First-principles data

Task: estimate the ωB97M-V/C-PCM//B3LYP-D4 result for HF/H3O⁺-mediated cleavage of the Hf–N bond in aqueous solution (oxidised hafnium nitride surface modelled as a Hf(OH)3-NHHf(OH)3 cluster) (extra explicit H2O: 3, etchant: 1 mol/L, preassociated, pathway: metal binds incoming ligand first) (remark: this method missed its lab check; includes the metal's uptake of water; the metal may hold too few waters; forms with a further bridge, which can be much lower, were left out).
Answer: Gibbs energy of the reactant complex relative to the separated reactants (25 °C) -266.6 kJ/mol, Gibbs energy of the first transition state relative to the separated reactants (Hf-F forms, 25 °C) -231.2 kJ/mol, Gibbs energy of the intermediate relative to the separated reactants (with the bond whole and a new group other than water on the metal, 25 °C) -317.3 kJ/mol, Gibbs energy of the second transition state relative to the separated reactants (Hf-N breaks and H transfer, 25 °C) -253.0 kJ/mol and Gibbs energy of the product complex relative to the separated reactants (25 °C) -398.4 kJ/mol

Task: estimate the PBE0-D3(BJ)/SMD//B3LYP-D4 result for neutral Si–Ge bond hydrolysis in SiH2(GeH3)–GeH3 (SiGe cluster model) in water (direct mechanism in pure water, no adduct, 2 extra explicit H2O) (remark: this method missed its lab check).
Answer: Gibbs energy of the reactant complex relative to the separated reactants (25 °C) 16.1 kJ/mol, Gibbs energy of the intermediate relative to the separated reactants (with the bond broken and a new group on the center, 25 °C) 105.8 kJ/mol and Gibbs energy of the product complex relative to the separated reactants (25 °C) -17.5 kJ/mol

Q: What does ωB97M-V/C-PCM//B3LYP-D4 give for the aqueous cleavage of the Si-P bond of Si(OH)3-PH2 (a cluster model of phosphorus-doped silicon) by HF2⁻ (3 further explicit waters, etchant at 1 mol/L, associative path) (remark: this method missed its lab check)?
A: The Gibbs energy of the reactant complex relative to the separated reactants (25 °C) is 7.7 kJ/mol, the Gibbs energy of the first transition state relative to the separated reactants (Si-F forms, 25 °C) is 44.9 kJ/mol, the Gibbs energy of the first intermediate relative to the separated reactants (adduct, 25 °C) is 31.0 kJ/mol, the Gibbs energy of the second transition state relative to the separated reactants (Si-P breaks, 25 °C) is 40.8 kJ/mol, the Gibbs energy of the second intermediate relative to the separated reactants (with the bond broken and a new group on the center, 25 °C) is 18.9 kJ/mol and the Gibbs energy of the third transition state relative to the separated reactants (H transfer, 25 °C) is 27.0 kJ/mol.

Q: What does r2SCAN-D4/SMD//B3LYP-D4 give for the GeH2(GeH3)-GeH3 + HO2⁻ reaction (aqueous Ge-Ge oxidation, cluster model of Ge) (2 additional explicit water molecules, 1 M etchant, single-step oxidation) (remark: this method missed its lab check)?
A: The Gibbs energy of the reactant complex relative to the separated reactants (25 °C) is 27.2 kJ/mol, the Gibbs energy of the transition state relative to the separated reactants (2 Ge-O bonds form, Ge-Ge breaks, O-O breaks and H transfer, 25 °C) is 78.3 kJ/mol and the Gibbs energy of the product complex relative to the separated reactants (25 °C) is -315.9 kJ/mol.

Q: What does ωB97M-V/C-PCM//B3LYP-D4 give for the aqueous cleavage of the Ge-O bond of Ge(GeH3)2(OH)-OGeH3 (a cluster model of germanium's native oxide) by acid hydrolysis with H3O⁺ (3 additional explicit water molecules, 1 M etchant, associative mechanism) (remark: this method missed its lab check)?
A: The Gibbs energy of the reactant complex relative to the separated reactants (25 °C) is 27.3 kJ/mol, the Gibbs energy of the first transition state relative to the separated reactants (Ge-O forms, 25 °C) is 45.7 kJ/mol, the Gibbs energy of the intermediate relative to the separated reactants (adduct, 25 °C) is 33.1 kJ/mol, the Gibbs energy of the second transition state relative to the separated reactants (Ge-O breaks and H transfer, 25 °C) is 33.2 kJ/mol and the Gibbs energy of the product complex relative to the separated reactants (25 °C) is 37.8 kJ/mol.

Q: What does DLPNO-CCSD(T)/CBS//B3LYP-D4 plus ωB97M-V/SMD solvation give for the oxidative attack of HO2⁻ on the Si–Si bond of the Si(SiH3)F2–SiH3 cluster model of Si in water (microsolvated with 1 extra H2O, 1 mol·L⁻¹ etchant, oxidation in several steps) (remark: this method missed its lab check; with so few waters the separated reactants lie too high, so the etchant seems too reactive)?
A: The Gibbs energy of the reactant complex relative to the separated reactants (25 °C) is 24.6 kJ/mol, the Gibbs energy of the first intermediate relative to the separated reactants (adduct, 25 °C) is 13.3 kJ/mol, the Gibbs energy of the second transition state relative to the separated reactants (Si-O forms and Si-O breaks, 25 °C) is 18.0 kJ/mol, the Gibbs energy of the second intermediate relative to the separated reactants (with the bond whole, 25 °C) is 0.4 kJ/mol, the Gibbs energy of the third transition state relative to the separated reactants (Si-O forms and Si-O breaks, 25 °C) is 8.6 kJ/mol and the Gibbs energy of the third intermediate relative to the separated reactants (adduct, 25 °C) is -54.6 kJ/mol.

Task: estimate the ωB97M-V/SMD//B3LYP-D4 result for aqueous-phase scission of the molybdenum–oxygen bond in MoO2(OH)-OMoO2OH (a molecular model for MoO3) by the HF2⁻ ion (extra explicit waters: 6, etchant: 1 M, path: new group binds to the metal first) (remark: this method missed its lab check; includes the metal's uptake of water; the metal may hold too few waters; forms with a further bridge, which can be much lower, were left out).
Answer: Gibbs energy of the reactant complex relative to the separated reactants (25 °C) -14.1 kJ/mol, Gibbs energy of the first transition state relative to the separated reactants (Mo-F forms, 25 °C) -3.7 kJ/mol, Gibbs energy of the first intermediate relative to the separated reactants (with the bond whole and a new group other than water on the metal, 25 °C) -37.2 kJ/mol, Gibbs energy of the second transition state relative to the separated reactants (Mo-F forms and H transfer, 25 °C) -14.5 kJ/mol, Gibbs energy of the second intermediate relative to the separated reactants (with the bond whole and a new group other than water on the metal, 25 °C) -47.3 kJ/mol and Gibbs energy of the third transition state relative to the separated reactants (Mo-O breaks, 25 °C) -17.7 kJ/mol

Task: estimate the ωB97M-V/C-PCM//B3LYP-D4 result for the aqueous cleavage of the Si-Sb bond of SiH2(OH)-SbH2 (a cluster model of antimony-doped silicon) by HF2⁻ with NH4⁺ (3 further explicit waters, etchant at 1 mol/L, its parts already together, associative path) (remark: this method missed its lab check).
Answer: Gibbs energy of the reactant complex relative to the separated reactants (25 °C) 24.7 kJ/mol, Gibbs energy of the first transition state relative to the separated reactants (Si-F forms, 25 °C) 49.8 kJ/mol, Gibbs energy of the first intermediate relative to the separated reactants (adduct, 25 °C) 31.6 kJ/mol, Gibbs energy of the second transition state relative to the separated reactants (Si-Sb breaks, 25 °C) 32.1 kJ/mol, Gibbs energy of the second intermediate relative to the separated reactants (with the bond broken and a new group on the center, 25 °C) 22.8 kJ/mol and Gibbs energy of the product complex relative to the separated reactants (25 °C) -73.0 kJ/mol

Task: estimate the PBE0-D3(BJ)/SMD//B3LYP-D4 result for the aluminum silicate model compound SiF3-OAl(OH)2(H2O) undergoing H3PO4-facilitated Si–O hydrolysis in water (3 additional explicit water molecules, 1 M etchant, associative mechanism) (remark: this method missed its lab check; includes the metal's uptake of water; the metal may hold too few waters; forms with a further bridge, which can be much lower, were left out).
Answer: Gibbs energy of the reactant complex relative to the separated reactants (25 °C) -35.2 kJ/mol, Gibbs energy of the first transition state relative to the separated reactants (Si-O forms and H transfer, 25 °C) 0.4 kJ/mol, Gibbs energy of the first intermediate relative to the separated reactants (adduct, 25 °C) -21.0 kJ/mol, Gibbs energy of the second transition state relative to the separated reactants (Si-O forms and H transfer, 25 °C) 20.3 kJ/mol, Gibbs energy of the second intermediate relative to the separated reactants (adduct, 25 °C) -16.6 kJ/mol and Gibbs energy of the third intermediate relative to the separated reactants (adduct, 25 °C) -13.6 kJ/mol

Task: estimate the ωB97M-V/C-PCM//B3LYP-D4 result for aqueous-phase scission of the aluminum–arsenic bond in AlCl2(H2O)-AsH2 (a molecular model for AlAs) by the OH⁻ ion (microsolvated by 3 additional H2O, c(etchant) = 1 mol/L, bond hydrolysis) (remark: this method missed its lab check; includes the metal's uptake of water; the metal may hold too few waters).
Answer: Gibbs energy of the reactant complex relative to the separated reactants (25 °C) -98.4 kJ/mol, Gibbs energy of the first transition state relative to the separated reactants (Al-As breaks, 25 °C) -69.3 kJ/mol, Gibbs energy of the intermediate relative to the separated reactants (with the bond broken and no new group other than water on the metal, 25 °C) -91.8 kJ/mol and Gibbs energy of the product complex relative to the separated reactants (25 °C) -170.3 kJ/mol

Q: What does PBE0-D3(BJ)/SMD//B3LYP-D4 give for the wet-etch step in which OH⁻(aq) cleaves the Si-Si bond of Si(OH)3-Si(OH)3 (cluster model of Si) (3 additional explicit water molecules, 1 M etchant, associative mechanism) (remark: this method missed its lab check)?
A: The Gibbs energy of the reactant complex relative to the separated reactants (25 °C) is -22.6 kJ/mol, the Gibbs energy of the first transition state relative to the separated reactants (Si-O forms, 25 °C) is 17.6 kJ/mol, the Gibbs energy of the first intermediate relative to the separated reactants (adduct, 25 °C) is 4.7 kJ/mol, the Gibbs energy of the second transition state relative to the separated reactants (Si-Si breaks, 25 °C) is 39.9 kJ/mol, the Gibbs energy of the second intermediate relative to the separated reactants (with the bond broken and a new group on the center, 25 °C) is 0.3 kJ/mol and the Gibbs energy of the third transition state relative to the separated reactants (2 H transfers, 25 °C) is 3.3 kJ/mol.

Task: estimate the LC-ωPBE-D3(BJ)/SMD//B3LYP-D4 result for cleavage of the Si–O bond in Si(CH3)F2-OSiH3, a molecular model of low-k organosilicate glass, by the OH⁻ ion in water (3 additional explicit water molecules, 1 M etchant, associative mechanism) (remark: this method missed its lab check).
Answer: Gibbs energy of the reactant complex relative to the separated reactants (25 °C) 38.8 kJ/mol, Gibbs energy of the first transition state relative to the separated reactants (Si-O forms and H transfer, 25 °C) 44.6 kJ/mol, Gibbs energy of the intermediate relative to the separated reactants (adduct, 25 °C) -24.9 kJ/mol, Gibbs energy of the second transition state relative to the separated reactants (Si-O breaks, 25 °C) 28.9 kJ/mol and Gibbs energy of the product complex relative to the separated reactants (25 °C) -10.4 kJ/mol

Task: estimate the ωB97M-V/SMD//B3LYP-D4 result for Ge–Ge bond cleavage in GeH2(OH)-GeH3 (Ge cluster model) by H2O, assisted by NH3, in aqueous solution (3 additional explicit water molecules, 1 M etchant, associative mechanism) (remark: this method missed its lab check).
Answer: Gibbs energy of the reactant complex relative to the separated reactants (25 °C) 22.2 kJ/mol, Gibbs energy of the first intermediate relative to the separated reactants (adduct, 25 °C) 57.1 kJ/mol, Gibbs energy of the second transition state relative to the separated reactants (Ge-Ge breaks, 25 °C) 103.2 kJ/mol, Gibbs energy of the second intermediate relative to the separated reactants (with the bond broken and a new group on the center, 25 °C) 89.9 kJ/mol, Gibbs energy of the third transition state relative to the separated reactants (H transfer, 25 °C) 116.9 kJ/mol and Gibbs energy of the product complex relative to the separated reactants (25 °C) 14.8 kJ/mol

Task: estimate the PBE0-D3(BJ)/SMD//B3LYP-D4 result for the reaction of HCl with In(OH)2(H2O)–NH2 (model compound for InN) that cleaves the In–N linkage in aqueous solution (extra explicit H2O: 3, etchant: 1 mol/L, preassociated, pathway: metal binds incoming ligand first) (remark: this method missed its lab check; includes the metal's uptake of water; the metal may hold too few waters).
Answer: Gibbs energy of the reactant complex relative to the separated reactants (25 °C) -49.1 kJ/mol, Gibbs energy of the first transition state relative to the separated reactants (In-Cl forms, 25 °C) -27.1 kJ/mol, Gibbs energy of the intermediate relative to the separated reactants (with the bond whole and a new group other than water on the metal, 25 °C) -71.2 kJ/mol, Gibbs energy of the second transition state relative to the separated reactants (In-N breaks, 25 °C) -23.4 kJ/mol and Gibbs energy of the product complex relative to the separated reactants (25 °C) -52.9 kJ/mol

Q: What does PBE0-D3(BJ)/SMD//B3LYP-D4 give for the wet-chemical oxidation of the Si-Ge bond of the SiGe model cluster SiH(GeH3)2-GeH3 by AcOOH with HF in water (3 additional explicit water molecules, 1 M preassociated etchant, single-step oxidation) (remark: this method missed its lab check)?
A: The Gibbs energy of the reactant complex relative to the separated reactants (25 °C) is 15.6 kJ/mol, the Gibbs energy of the transition state relative to the separated reactants (Si-O forms, Ge-O forms, Si-Ge breaks, O-O breaks and 2 H transfers, 25 °C) is 107.0 kJ/mol and the Gibbs energy of the product complex relative to the separated reactants (25 °C) is -377.7 kJ/mol.

Task: estimate the ωB97M-V/SMD//B3LYP-D4 result for H3O⁺-assisted cleavage of the Y–O bond by HF in water for the Y(OH)F(H2O)-OY(OH)2(H2O) cluster model of Y2O3 (extra explicit H2O: 3, etchant: 1 mol/L, preassociated, pathway: metal binds incoming ligand first) (remark: this method missed its lab check; includes the metal's uptake of water; the metal may hold too few waters; forms with a further bridge, which can be much lower, were left out).
Answer: Gibbs energy of the reactant complex relative to the separated reactants (25 °C) -205.7 kJ/mol and Gibbs energy of the product complex relative to the separated reactants (25 °C) -203.7 kJ/mol